Simulation summary

beta-WO3 (space group Pbcn) (under biaxial strain of -3% in the (001) plane) was studied in HSE06, where its calculated direct gap E_g,dir equals 2.801 eV and its hole effective mass m_h* harmonically averaged over directions equals 1.683 mₑ. Experimentally, unstrained WO3 (P21/c) has a smallest direct gap of 3.5 eV (direct optical gap, photoelectrochemical).
CuCo3Mo3 (space group R3m) (at 8 gigapascals) was studied in r²SCAN, where its net magnetic moment μ equals 0.64 μB/atom.
Fr2AsOF5 (space group I4mm) was studied in HISS, where its effective mass of electrons equals 0.55 mₑ.
Within GLLB-SC, TlKO (space group C2/m) (uniaxial [100] strain of +1.6%) is found to have a calculated E_gap of 2.91 eV.
Tl2CsOCl (space group P4/mbm) was studied in LDA, where its ΔE_f equals -1.21 eV atom⁻¹.
ZrTi2NbN4 (space group R3m) was studied in TPSS (remark: doubtful: it includes the strain energy of another functional's geometry), where its ΔE_f equals -1.57 eV atom⁻¹.
CrB-type YSi (space group Cmcm) (+0.75% [001]/[010] shear strain) was studied in r²SCAN, where its average nearest-neighbor distance ⟨d_NN⟩ equals 2.723 Å, its d_min(Y–first shell) equals 2.954 Å and its longest Y–X distance (X = first-shell neighbor) equals 3.131 Å.
Within HSE06@PBE, SiP2O7 (space group P63/m) (under biaxial strain of -1% in the (0001) plane) is found to have a calculated E_gap of 8.20 eV.